Calculations on the reaction MoO2(acac)* + H2 → (MoO2(acac)·H2)* (with its H-H bond parted) on amorphous TiO2 surface with an OH density of 4.1 nm⁻² and chemisorbed O-MoO2(acac)* formed when MoO2(acac)2 reacts at O-H* and releases Hacac (A = 1.46 nm² per cell) with r2SCAN+rVV10 (remark: one patch of a glass that a learned potential made; the precursor's own reaction is doubtful) yield a H-O distance at the transition state (a bond that the reaction forms, shorter of two) of 1.27 Å, a H-O distance at the transition state (a bond that the reaction forms, longer of two) of 1.29 Å, a H-H distance at the transition state (a bond that the reaction breaks) of 1.06 Å and a lower bound on the transition state's imaginary frequency of 1726 cm-1.